Calculated properties

Q: What does r²SCAN-D4//ωB97X-D3(BJ) give for the gas-phase reaction HfCl4 + HOSiH2OSiH2OH → Hf(OSiH2OSiH2OH)Cl3 + HCl (second reactant: a molecular model of a pair of neighbouring silanols; surface modeled: silica) (remark: not checked against measurements; the saddle lies below the separated products; a proton relay through the neighboring OH wasn't searched, and can be far lower; another of the model's groups binds in the highest saddle, which may lie too low)?
A: The activation enthalpy at 298 K (from separated reactants, singlet path) is -66.5 kJ/mol.

Q: What does LDA on r²SCAN+rVV10 geometries give for an isolated slab with 8 metal-atom layers built from bulk ferroelectric Pca21 Hf0.5Zr0.5O2 in the (001) orientation (polar axis c, Hf and Zr in alternate planes, with 1 × (OH⁻ added on the positive face and H⁺ added on the negative face) per 26 Å² cell) (remark: not checked against measurements; rough, as the bare film leaves this phase)?
A: The energy change from the bare film (per pair of charges put on the faces, taking up H2O, negative if favorable) is -2.347 eV.

Q: What does HSE06-D3(BJ)//r²SCAN+rVV10 give for the ligand transfer F* + SiCl3(CH3) → Cl* + SiFCl2(CH3), which hands Cl to a top Al atom (originally bonded to 3 O and 3 F) on fluorinated α-Al2O3(0001) with 15.3 F/nm² (1.37 nm² cell) (remark: not checked against measurements; a surface atom is also pulled from its site)?
A: The reaction energy (from the separated reactants to the adsorbed products, before desorption) is 1.62 eV.

Q: What does r2SCAN give for an O vacancy capturing one H in amorphous In-Zn-O (In:Zn = 1:3) (Fermi level at the conduction band minimum, against ½O2 and ½H2) (remark: a learned potential made the glass; not checked against measurements)?
A: The standard deviation over sites of the formation energy (charge +1) is 0.35 eV.

Task: estimate the scalar-relativistic ωB97M-V result for an isolated pair of neutral Na and Hg atoms (lowest electronic state found, relative to the separate atoms) (remark: not checked against measurements).
Answer: interaction energy (0.25 Å apart) 8394.6 eV, interaction energy (0.3 Å apart) 5385.8 eV, interaction energy (0.35 Å apart) 3632.4 eV, interaction energy (0.4 Å apart) 2546.0 eV, interaction energy (0.45 Å apart) 1828.3 eV and interaction energy (0.5 Å apart) 1334.0 eV

Task: estimate the r²SCAN+rVV10 result for a gain peak (mostly the O-H stretch of hydrogen-bonded OH bonded to Si) in the infrared difference spectrum (after less before, reacting groups only, field normal to the surface, 20 cm-1 line width) of the step O-H* + SiPh(OMe)3 → O-SiPh(OMe)2* + MeOH on amorphous SiO2 surface with 4.1 OH groups per nm² (1.5 nm² cell) (remark: such values missed their lab check in r2SCAN+rVV10; one small patch, and a learned potential made the glass; the product may have lower forms).
Answer: harmonic wavenumber 3474 cm-1

Q: What does DD-r²SCAN give for interstitial N in beta-Si3N4 (space group P63/m) (net spin 1 μB at charge -2 and 0 μB at charge -3, in a metastable form at charge -2) (remark: one charge is never the lowest (negative U); an unsure charge correction; such barriers missed their lab check, and real ones can be far lower)?
A: The Marcus capture barrier (hole capture at charge -3) is 0.71 eV.

Task: estimate the PBEsol on rescaled r²SCAN geometries result for the Ti-Ti pair (Ti on Ru's site) in Ru (space group P63/mmc) (96-site supercell, 2.83 Å apart, on lattice sites 2.71 Å apart, sharing 4 host neighbours) (remark: the same calculation in r2SCAN missed its lab check on indium's pairs in Cu and Ag).
Answer: binding energy (positive if they attract) -0.305 eV

Task: estimate the r²SCAN+rVV10 result for the reaction GeH2C4H9* → GeH2* + H* + CH2C(CH3)2(g) (β-hydride elimination; the group's β H atom goes to a surface Si atom that is three or more bonds from its site) at the two atoms of one dimer (Si-GeH2C4H9 and Si-H) on clean Si(001)-(2×1) apart from the reaction site (2.36 nm² cell) (remark: not checked against measurements; a lower path may exist; the saddle covers only part of the step).
Answer: activation barrier (from the start of the path) 0.89 eV, reverse barrier (from the adsorbed products) 0.07 eV and overall barrier (largest rise from any state to a later one, desorption included) 2.04 eV

Task: estimate the LAK on r²SCAN geometries result for a Ga atom (bonded to 4 O at 1.83 to 1.90 Å) (the higher in coupling of 2 such) in a-InGaZnO4 at a low density of 4.75 g/cm³ (defect-free, quenched sample 3) (remark: such values missed their lab check; a learned potential made the glass; the sign means little, as η is near 1).
Answer: quadrupole coupling C_Q of ⁷¹Ga -17.5 MHz

Task: estimate the one-shot HSE06 on r²SCAN+rVV10 orbitals and geometries result for an isolated slab with 4 metal-atom layers built from bulk ferroelectric Pca21 HfO2 in the (101) orientation (polar axis c, bare) (remark: not checked against measurements; includes the effect of the field from its faces' net charge).
Answer: excess energy per surface area (mean of both faces, relative to the crystal) 1.792 J/m² and energy relative to the bulk monoclinic (P21/c) phase 1089.8 meV per cation

Task: estimate the r²SCAN-D4//ωB97X-D3(BJ) result for electron-impact ion-pair formation from gas-phase TiF3(NH2) yielding TiF3⁺ and NH2⁻ (remark: not checked against measurements).
Answer: thermochemical threshold energy at 0 K 12.18 eV

Task: estimate the HISS result for a Si vacancy with added 4 H near the interface of SiO2 on the polar faces of 4H-SiC (3.2 Å into the 4H-SiC from interface 1, the Si face, (0001), of 4H-SiC against SiO2) (remark: one site in one model; the defect moves or rebonds away from this site; not checked against measurements).
Answer: passivation reaction energy (negative if exothermic) exchanging atoms with H2 molecules (Fermi level at mid-gap of 4H-SiC) -7.11 eV

Task: estimate the r²SCAN + T-matrix and Boltzmann transport result for Sb on C's site in 4H-SiC (space group P63mc) (4H polytype, hexagonal (h) C site, charge +1, no free-carrier scattering, 1e20 defects/cm³, 300 K, relaxation-time approximation) (remark: this method missed its lab check on dopants that give free carriers; the defect's scattering is probably a little low).
Answer: phonon frequency (below which 50% of the heat is carried) 2.6 THz and phonon mean free path (below which 50% of the heat is carried) 840 nm

Task: estimate the LAK result for Pt5HgP (space group P4/mmm) (r2SCAN structure).
Answer: product ρλ of resistivity and mean free path (constant mean free path, along a) 15.2 ×10⁻¹⁶ Ω m², product ρλ of resistivity and mean free path (constant mean free path, along c) 17.8 ×10⁻¹⁶ Ω m² and product ρλ of resistivity and mean free path (constant mean free path, from the conductivity's mean over directions) 16.0 ×10⁻¹⁶ Ω m²

Q: What does LAK on r²SCAN geometries give for an In atom (bonded to 5 O; 3.55 Å from the defect) at an O vacancy holding two H (charge 0; as two H on metals; the missing O was bonded to 2 In and 2 Zn; nearest metals Zn at 1.9 Å, In at 2.2 Å, Zn at 2.5 Å, In at 2.5 Å and Zn at 3.0 Å) in amorphous phase of In-Ga-Zn-O with 3:1:1 cation stoichiometry (remark: such values missed their lab check, which had only other elements; a learned potential made the glass)?
A: The quadrupole coupling C_Q of ¹¹⁵In is 142 MHz.

Q: What does scalar-relativistic LDA give for an isolated system of one neutral hydrogen atom and one neutral iron atom (lowest electronic state found, head-on collision, by centre-of-mass energy) (remark: not checked against measurements)?
A: The distance of closest approach (at 1000 eV) is 0.1524 Å and the distance of closest approach (at 3000 eV) is 0.0750 Å.

Task: estimate the RPBE on r²SCAN geometries result for Mo diffusion by exchange with a vacancy in osmium (space group No. 194) (on Os's site, paired with a vacancy of Os) (remark: the same calculation in r2SCAN missed its lab check on differences between solutes).
Answer: activation energy of diffusion with equilibrium vacancies 6.06 eV and activation energy of diffusion at a fixed vacancy concentration 2.99 eV

Q: What does HSE06 on r²SCAN+rVV10 geometries give for zinc blende ZnO with Mg on 50% of the cation sites (stress-free, one quasi-random Zn24Mg24O48 cell) (remark: not checked against measurements)?
A: The highest filled level relative to the wurtzite phase's (aligned at the anions) is -0.24 eV and the lowest empty level relative to the wurtzite phase's (aligned at the anions) is -0.03 eV.

Task: estimate the LAK on r²SCAN geometries result for the O atom (of those within 4 Å) whose 1s level changes most at an O vacancy holding one H (charge +1) in amorphous phase of In-Ga-Zn-O with 3:2:1 cation stoichiometry (remark: such values missed their lab check; a learned potential made the glass; some sites include a lasting rearrangement of the glass).
Answer: size of the quadrupole coupling C_Q of ¹⁷O (mean over 6 sites) 3.72 MHz, size of the quadrupole coupling C_Q of ¹⁷O (lowest of 6 sites) 0.92 MHz, size of the quadrupole coupling C_Q of ¹⁷O (highest of 6 sites) 5.41 MHz and scatter (1σ) of the size of the quadrupole coupling C_Q of ¹⁷O (over 6 sites) 1.99 MHz

Task: estimate the HSE06 (partly with r²SCAN force constants) + T-matrix and Boltzmann transport result for a substitutional F dopant in cubic diamond (carbon) (charge -1, 2 unpaired electrons, no free-carrier scattering, 1e20 defects/cm³) (remark: the same calculation in r2SCAN missed its lab check on dopants that give free carriers; leaves out scattering by the defect's spin or reorientation; from a small supercell, whose images affect the defect strongly).
Answer: mean phonon-defect scattering rate from the force-constant change alone (4 THz) 0.60 ns⁻¹, mean phonon-defect scattering rate from the force-constant change alone (6 THz) 4.5 ns⁻¹, mean phonon-defect scattering rate from the force-constant change alone (8 THz) 140 ns⁻¹, mean phonon-defect scattering rate from the force-constant change alone (12 THz) 120 ns⁻¹, mean phonon-defect scattering rate from the force-constant change alone (16 THz) 140 ns⁻¹ and mean phonon-defect scattering rate from the force-constant change alone (24 THz) 130 ns⁻¹

Q: What does DD-RSH-CAM give for Cl on O's site in Si2ON2 (space group Cmc21)?
A: The distance from the Cl atom to its nearest neighbour, Si (charge +1) is 2.17 Å, the displacement of the Cl atom from the lattice site (charge +1) is 0.63 Å, the distance from the Cl atom to its nearest neighbour, Si (charge -1) is 2.45 Å and the displacement of the Cl atom from the lattice site (charge -1) is 1.92 Å.

Q: What does ωB97M-V//ωB97X-D3(BJ) give for the gas-phase dissociation InMe3(PH3) → InMe2(PH3) + CH3 (remark: not checked against measurements)?
A: The bond dissociation energy at 0 K is 2.81 eV.

Task: estimate the CCSD(T)//ωB97X-D3(BJ) result for gaseous CoClBr (name: bromochlorocobalt) (remark: not checked against measurements).
Answer: vertical ionization energy 10.59 eV, adiabatic ionization energy 10.52 eV, vertical electron affinity 2.53 eV, adiabatic electron affinity 2.55 eV and anion vertical detachment energy 2.68 eV

Q: What does transition-state theory on optB88-vdW//r²SCAN+rVV10 give for the reaction Mo(NtBu)2(NMe2)2 → Mo(NtBu)(NMe2)2* + NtBu* (Mo(NtBu)2(NMe2)2 = bis(tert-butylimido)bis(dimethylamido)molybdenum) at a full inhibitor layer of (dimethylamino)trimethylsilane (bound by SiMe3(NMe2) → SiC5H14N* + ½ H2; 2.0 per nm²), less one molecule per cell, on clean Mo(110) surface (1.54 nm² cell, gas at 10 Pa) (remark: not checked against measurements; the inhibitors move aside, over an unknown barrier; with estimated vibrations)?
A: The Arrhenius activation energy of the reaction from the adsorbed state (250 °C) is 0.58 eV, the log10 of the rate constant of the reaction from the adsorbed state in s⁻¹ (250 °C) is 7.5, the log10 of the reverse rate constant in s⁻¹ (250 °C) is 6.2 and the log10 of the forward rate per site in s⁻¹, ignoring the reverse reaction (250 °C) is 4.1.

Q: What does ωB97M-V/C-PCM//B3LYP-D4 give for the breaking of the Ge-O bond in a cluster model of GeO2, Ge(OGeH3)(OH)2-OGeH3, on reaction with HCl in the aqueous phase (3 further explicit waters, etchant at 1 mol/L, its parts already together, associative path) (remark: this method missed its lab check; the change with temperature is unreliable)?
A: The log10 of the Eyring rate per bond in s⁻¹ (80 °C, 1 mol/L of preassociated etchant) is 9.4.

Task: estimate the RPBE result for LuPd2Si2 (space group No. 139) (remark: not checked against measurements).
Answer: squared Drude plasma energy (along a) 20.9 eV² and squared Drude plasma energy (along c) 44.5 eV²

Q: What does r2SCAN give for wurtzite GaN containing 8.33 at.% lanthanum relative to total cations (stress-free, one quasi-random Ga44La4N48 cell) (remark: not checked against measurements)?
A: The lattice constant a is 3.256 Å and the lattice constant c is 5.261 Å.

Q: What does B3LYP-D4/C-PCM give for the first intermediate in the aqueous cleavage of the Si-N bond of Si(OH)3-NHCH3 (a cluster model of SiCN) by water (helped by H3PO4) (3 further explicit waters, etchant at 1 mol/L, associative path; at this point: adduct)?
A: The Si-N distance (bond to the leaving group) is 1.941 Å.

Q: What does r²SCAN with semicore states give for an O atom (bonded to 4 In at 2.11 to 2.28 Å) in amorphous In2O3 (a-In2O3) (defect-free, quenched sample 2) (remark: such values missed their lab check; a learned potential made the glass)?
A: The quadrupole coupling C_Q of ¹⁷O is 1.86 MHz.

Q: What does DD-r²SCAN + one-dimensional multiphonon theory with HSE06 coupling give for an O dopant on a P site in 3C-gallium phosphide (net spin 0 μB at charge +1 and 1 μB at charge 0) (remark: this level is far from its measurements; other routes probably dominate; such values missed their lab check badly, and real capture can be far faster)?
A: The direct multiphonon capture cross-section at 300 K (hole capture at charge 0) is 4.2e-22 cm².

Task: estimate the rev-vdW-DF2 result for the surface step AlCl3* + CuI* → AlCl3I* + Cu* on the aluminum-terminated (001) face of θ-CuAl2 (remark: this method puts whole depositions too far uphill; the surface itself rearranges).
Answer: reaction energy (each species adsorbed separately) 0.39 eV